Computed values

compound; space group; functional; remark; mean first-shell distance ⟨R⟩ for the K site [angstrom]
rhombohedral KAgO (potassium silver oxide); R3m; PBE; doubtful: the result may have an error that comes from the set-up or the analysis; 3.068